First-principles data

r2SCAN shifted to the HSE06 gap predicts that monoclinic Na<sub>2</sub>Li<sub>2</sub>ZrSe<sub>4</sub> (sodium lithium zirconium selenide) [C2/m, monoclinic] has a RI at 589 nm (along b) of 2.56, a refractive index at 589 nm at 3° to the c axis of 2.66 and a refractive index n for 589 nm light polarised nearly normal to the b–c plane of 2.78.
r2SCAN+U shifted to the HSE06 gap gives monoclinic Na<sub>3</sub>Cr(BO<sub>3</sub>)(PO<sub>4</sub>) [P2<sub>1</sub>/m, monoclinic] a RI at 589 nm (along b) of 1.61, a refractive index n for 589 nm light polarised nearly normal to the b–c plane of 1.63 and a refractive index at 589 nm at 7° to the c axis of 1.71.
r2SCAN shifted to the HSE06 gap gives BaCdP2O7 [P-1] a refractive index at 589 nm for light polarized nearly perpendicular to the ab plane of 1.70, an index of refraction at 37° to the b-axis for a wavelength of 589 nm of 1.70 and a 589 nm refractive index along an indicatrix axis inclined at 40° to a of 1.71.
r2SCAN+rVV10 shifted to the HSE06 gap gives Nd(NO3)(SO4)·3H2O [P21/m] a 589 nm refractive index along an indicatrix axis inclined at 25° to a of 1.55, a RI at 589 nm (along b) of 1.67 and a refractive index at 589 nm at 22° to the c axis of 1.69.
r2SCAN+rVV10 shifted to the HSE06 gap gives NaIBr4 [C2/c] a refractive index at 589 nm at 18° to the c axis of 1.68, a 589 nm refractive index along an indicatrix axis inclined at 11° to a of 2.72 and a RI at 589 nm (along b) of 2.84.
r2SCAN shifted to the HSE06 gap predicts that monoclinic CuInAl<sub>4</sub>Se<sub>8</sub> (copper indium aluminum selenide) [C2, monoclinic] has a refractive index at 589 nm for light polarized nearly perpendicular to the ab plane of 2.57, a RI at 589 nm (along b) of 2.57 and a 589 nm refractive index along an indicatrix axis inclined at 10° to a of 2.59.
r2SCAN shifted to the HSE06 gap gives monoclinic Ba<sub>2</sub>PuO<sub>5</sub> (barium plutonium oxide) [C2/c, monoclinic] a refractive index at 589 nm at 5° to the c axis of 2.05, an index of refraction at 4° to the b-axis for a wavelength of 589 nm of 2.07 and a refractive index n for 589 nm light polarised nearly normal to the b–c plane of 2.09.
r2SCAN shifted to the HSE06 gap predicts that monoclinic Cu<sub>4</sub>PtO<sub>5</sub> (copper platinum oxide) [P2/m, monoclinic] has a refractive index at 589 nm at 50° to the c axis of 2.86, a RI at 589 nm (along b) of 3.44 and a 589 nm refractive index along an indicatrix axis inclined at 40° to a of 3.66.
r2SCAN+rVV10 shifted to the HSE06 gap predicts that monoclinic C<sub>8</sub>H<sub>4</sub>N<sub>2</sub>O<sub>2</sub> [P2<sub>1</sub>/c, monoclinic] has a RI at 589 nm (along b) of 1.66, a refractive index at 589 nm at 21° to the c axis of 1.92 and a 589 nm refractive index along an indicatrix axis inclined at 29° to a of 2.23.
r2SCAN+rVV10 shifted to the HSE06 gap gives monoclinic Tl3Sm2TmSe6 [C2/m, #12] a RI at 589 nm (along b) of 2.98, an index of refraction for a-polarized light (589 nm) of 2.98 and a refractive index at 589 nm normal to the ab plane of 3.08.
r2SCAN shifted to the HSE06 gap gives monoclinic CuInHfS<sub>3</sub> (copper indium hafnium sulfide) [P2<sub>1</sub>/m, monoclinic] a 589 nm refractive index along an indicatrix axis inclined at 25° to a of 3.11, a RI at 589 nm (along b) of 3.24 and a refractive index at 589 nm at 47° to the c axis of 3.31.
r2SCAN+U shifted to the HSE06 gap gives CsCoF6 [C2/m] a refractive index at 589 nm at 25° to the c axis of 1.79, a 589 nm refractive index along an indicatrix axis inclined at 60° to a of 1.81 and a RI at 589 nm (along b) of 1.81.
r2SCAN shifted to the HSE06 gap gives rhombohedral K<sub>3</sub>Na<sub>3</sub>HgF<sub>8</sub> (potassium sodium mercury fluoride) [R-3m, rhombohedral] a n<sub>⊥c</sub> (λ = 589 nm) of 1.44 and a real part of the refractive index for E ∥ c at 589 nm of 1.43.
r2SCAN+rVV10 shifted to the HSE06 gap gives trigonal PbHfCl<sub>6</sub> (lead hafnium chloride) [P-31c, trigonal] a n<sub>⊥c</sub> (λ = 589 nm) of 1.98 and a real part of the refractive index for E ∥ c at 589 nm of 1.89.
r2SCAN+rVV10 shifted to the HSE06 gap gives monoclinic ErYNCl<sub>3</sub> [C2/m, monoclinic] a 589 nm refractive index along an indicatrix axis inclined at 24° to a of 2.00, a RI at 589 nm (along b) of 2.05 and a refractive index at 589 nm at 53° to the c axis of 2.06.
r2SCAN shifted to the HSE06 gap predicts that monoclinic Ca<sub>2</sub>Hf<sub>3</sub>S<sub>8</sub> (calcium hafnium sulfide) [C2/m, monoclinic] has a refractive index n for 589 nm light polarised nearly normal to the b–c plane of 2.59, a refractive index at 589 nm at 4° to the c axis of 2.70 and a RI at 589 nm (along b) of 2.75.